Simulation summary

## *HCOOH → *COOH + *H on Mo(110) predosed with oxygen to 6.2 atoms nm⁻², A = 1.12 nm²
harmonic transition-state theory on RPBE//rev-vdW-DF2 results
remark: the barrier may be too high, as the path starts above the reactants' lowest state; the layer rearranges into a higher form than its reference, and a lower one may exist
decadic logarithm of the forward rate coefficient in s⁻¹ at 200 °C: 10.8
decadic logarithm of the forward rate coefficient in s⁻¹ at 300 °C: 11.2
decadic logarithm of the forward rate coefficient in s⁻¹ at 400 °C: 11.6

## sinoite (Si2N2O), carbon substitutional on nitrogen complexed with a carbon substitutional on nitrogen, charge 0, spin 1, about C1 symmetry, nucleus: Si with 1 O at 1.63 Å, 2 N at 1.72 to 1.73 Å and 1 C at 1.81 Å, 1.81 Å from the atom with the most spin
DD-PBE0 on HSE06 geometries results
Voronoi spin population of the atom: 0.017 electrons

## cubic Y2O3 (No. 206), bismuth substitutional on yttrium, Y site with 6 O ligands, mean bond length 2.28 Å, net spin moment 0 μB when the charge is +2 and 1 μB when it is +1
r2SCAN results
remark: one charge is never the lowest (negative U)
ΔQ (+2/+1): 1.62 amu^½ Å
largest atomic displacement between the +2 and +1 charge states: 0.14 Å

## a-Zn2SiO4, reaction Si-O + CH3OH → Si-OCH3 + H-O of one molecule with one Si-O bond, single site picked for low TS energy, d(Si–O) = 1.58 Å, attacked Si coordination 4 O, leaving O coordination 1 Si + 1 Zn, ∠Si–O–Zn = 136°
rev-vdW-DF2 on r2SCAN+rVV10 geometries results
remark: the same calculation in r2SCAN+rVV10 missed its lab check on reaction energies; a learned potential made the glass; other bonds change too; the search is unsure in glasses with a metal; the attacked bond doesn't fully break; counted from a lower form of the glass
energy change on reaction, starting from the free gas and the gas-free glass (negative when favoured): 0.15 eV

## 4H-SiC(0001), with one OH on each top Si atom, recoil ejection of C from the surface, carbon at a depth of 2.67 Å from the slab's highest atom, attached through 4 C–Si bonds, recoiling perpendicularly outward, 0 K, 0.98 nm² cell
r2SCAN molecular dynamics results
remark: not checked against measurements; it passes close to another atom
threshold energy for recoil ejection: 20.3 eV
threshold recoil energy normalized to the frozen-atom removal energy: 1.50

## supported Pt_6 cluster on NH2- and NH-covered β-Si3N4(10-10) (4.5 and 4.5 per nm², respectively), without surface reaction
PBEsol results
remark: the same calculation in r2SCAN+rVV10 missed its lab check; an atom lies within the surface; a lower flat form between the capping groups may have been missed; rests on an intact structure that is metastable against reacting with the surface; the flat form isn't level
energy of the heaped or upright form relative to the flat-lying form: 0.22 eV

## organosilicate glass (SiCOH) with one methyl group to three Si (modelled as Si30C10O55H30), reaction Si-CH3 + HBr → Si-Br + CH4 of one molecule with one Si-CH3 bond, mean over 3 typical bonds
rev-vdW-DF2 on r2SCAN+rVV10 geometries results
remark: barely checked against measurements; the glass is a bond-switching model; probably about 0.2 eV too low, to judge by coupled cluster on molecules
TS energy (relative to the isolated molecule and bare glass): 1.73 eV
activation energy Ea from the lowest-energy pre-reaction state at the bond: 1.79 eV

## the reaction Rh(acac)(CO)2* → Rh(acac)(CO)* + CO* on Rh(211) precovered with 7.9 O per nm², 1.78 nm² cell, acac: acetylacetonate
rev-vdW-DF2 results
remark: this method missed its lab check on clean surfaces' barriers; the surface itself rearranges
activation barrier relative to the adsorbed reactant: 0.87 eV